Calculated properties

* ruthenia (P4₂/mnm, No. 136), B diffusing interstitially, ∥ [001], fastest axis: PBEsol + harmonic transition-state theory on rescaled r2SCAN geometries and vibrations (remark: not checked against measurements; run without spin, though r2SCAN would give the crystal moments) log10 of the diffusion coefficient in m²/s at 100 °C -23.9, log10 of the diffusion coefficient in m²/s at 400 °C -15.9, log10 of the diffusion coefficient in m²/s at 800 °C -12.2, apparent activation energy of the diffusion coefficient at 400 °C 1.32 eV, log₁₀ of the diffusivity prefactor in m²/s at 400 °C -6.0
* A-lanthanum sesquioxide, Co incorporated on the La sublattice, charge +1, spin 5/2, about C3v symmetry, nucleus: Co with 4 O at 1.79 to 1.84 Å, part of the defect and with the most spin: r2SCAN on HSE06 geometries (remark: transition-metal guests' couplings missed their lab check; the orbital term is left out, and may be large; in a test radical the isotropic part was over 25% off the all-electron value) ⁵⁹Co Fermi contact coupling constant -111 MHz, ⁵⁹Co dipolar hyperfine term A_dip (A_∥ = A_iso + 2A_dip) -2.62 MHz
* the reaction Si2Cl6* → SiCl2SiCl3* + Cl* on Si-terminated CoSi2(111) precovered with 3.4 (Cp) per nm², 1.49 nm² cell: r2SCAN+rVV10//rev-vdW-DF2 (remark: the same calculation in rev-vdW-DF2 missed its lab check on clean surfaces' barriers; the surface itself rearranges; the search may have missed a lower arrangement of the layer; the barrier may be too low, as DFT didn't follow the whole path) E_TS − E_IS, with the adsorbed reactant as initial state 1.42 eV, apparent activation barrier, referenced to the gas-phase reactant 0.80 eV
* bare Re(0001), ordered monolayer of the thiol C18H38S (R-SH → RS* + ½ H2, R = octadecyl): optB88-vdW on rev-vdW-DF2 geometries (remark: this kind of calculation missed its lab check) packing density with the lowest energy per molecule among 3.81, 4.36 and 5.08 4.36 molecules/nm²
* silicon carbodiimide nitride (Aea2, No. 41), Pd in an interstitial position: HSE06 (remark: a lower state may be missing; this method missed its lab check on levels) zero-phonon line for electron capture in charge state +1 3.40 eV, reorganization energy for electron capture by the q = +1 defect 1.30 eV, avg. phonon energy (e⁻ capture at q = +1) 72 meV, classical activation energy for non-radiative electron capture by a centre of charge +1 0.85 eV, vertical emission energy for radiative electron capture by the +1 state 2.11 eV, emission FWHM at room temperature for electron capture in charge state +1 0.76 eV
* hafnium on the nitrogen site in freestanding monolayer h-BN: HSE06 (remark: the same atoms are lower as another defect; depends on the cell's size; not checked against measurements) formation energy when neutral (from hcp Hf and N2 gas) 10.64 eV
* Si₂H₆* → SiH₃SiH₂* + H* on Ru(0001) already carrying 11.8 × 10¹⁴ F adatoms/cm², lateral cell area: 1.02 nm²: harmonic transition-state theory on r2SCAN+rVV10//rev-vdW-DF2 (remark: the same calculation in rev-vdW-DF2 missed its lab check on clean surfaces' barriers; the barrier may be too high, as the path starts above the reactants' lowest state; any barrier to entering the layer is left out; an earlier saddle may be higher) log₁₀ of the reaction probability per gas-surface collision at 300 °C, without blocking by the layer 0.0
* clean (100) surface of TiN, surface Ti atom (bonded to H and 5 N; 0.1 Å above the adsorbate-free surface's top heavy atom) beside the adsorbed product of the step N2H4 → NHNH2* + H* (N2H4 dissociates at a bond to H), adsorbate coverage of 0.86 per nm²: PBEsol ΔSCF on r2SCAN+rVV10 geometries (remark: its lab check passed, but had no case like this; the program warned about the relaxation's electronic state; its calibration, in a metal, may not carry over; the product may have lower forms) BE(Ti 2p3/2) relative to the Fermi edge with single-line experimental calibration 454.90 eV